First-principles data

Compound	Case	Theory	Remark	Result
hydrogen-passivated Si(110) surface with one H per outermost Si atom	surface Si atom (bonded to 3 Si, and to Hf of the adsorbate; 0.1 Å above the adsorbate-free surface's top heavy atom) beside the adsorbed product of the step Si-H* + HfCl4 → Si-HfCl3* + HCl, coverage 0.80 per nm²	r2SCAN ΔSCF on r2SCAN+rVV10 geometries	its lab check passed, but had no case like this; the product may have lower forms	Si 2p3/2 XPS peak position on a binding-energy scale zeroed at the adsorbate-free surface's vacuum level and calibrated with one measured line 103.68 eV; XPS chemical shift of Si 2p3/2 from the substrate component -0.20 eV; Si 2p3/2 core-level shift excluding final-state screening, relative to the same line of the substrate -0.30 eV; final-state (screening) contribution to the Si 2p3/2 binding energy shift from the substrate line 0.10 eV
F-terminated amorphous SiO2 (4.1 F nm⁻²)	surface Si atom (bonded to 3 O, and to O of the adsorbate; 3.4 Å below the adsorbate-free surface's top heavy atom) beside reacted MeCHO (inserted into a surface Si-O bond), coverage 0.69 per nm²	r2SCAN ΔSCF on r2SCAN+rVV10 geometries	its lab check passed, but had no case like this; one small patch, and a learned potential made the glass; the surface is metastable, as it has a lower form; other products may be lower	Si 2p3/2 XPS peak position on a binding-energy scale zeroed at the adsorbate-free surface's vacuum level and calibrated with one measured line 109.16 eV; XPS chemical shift of Si 2p3/2 from the substrate component -0.35 eV; Si 2p3/2 core-level shift excluding final-state screening, relative to the same line of the substrate -0.29 eV; final-state (screening) contribution to the Si 2p3/2 binding energy shift from the substrate line -0.06 eV
bare (010) surface of NiSi (space group Pnma, b < a and b < c)	surface Si atom (bonded to 4 Ni and Si, and to O of the adsorbate; 0.2 Å above the adsorbate-free surface's top heavy atom) beside intact adsorbed OH, coverage 0.89 per nm²	RPBE ΔSCF on r2SCAN+rVV10 geometries	its lab check passed, but had no case like this; the thin slab distorts; the surface is metastable, as it has a lower form	Si 2p3/2 BE (vs. EF, one-point calibration to experiment) 99.87 eV; XPS chemical shift of Si 2p3/2 from the substrate component 0.20 eV
bare β-Si3N4 (0001) surface	surface Si atom (bonded to 3 N, and to O of the adsorbate; 0.3 Å below the adsorbate-free surface's top heavy atom) beside intact adsorbed acetylacetone (enol), coverage 0.67 per nm²	PBEsol ΔSCF on r2SCAN+rVV10 geometries	its lab check passed, but had no case like this; the surface is metastable, as it has a lower form; at best metastable, as a reacted form is lower	Si 2p3/2 XPS peak position on a binding-energy scale zeroed at the adsorbate-free surface's vacuum level and calibrated with one measured line 107.80 eV; XPS chemical shift of Si 2p3/2 from the substrate component 1.07 eV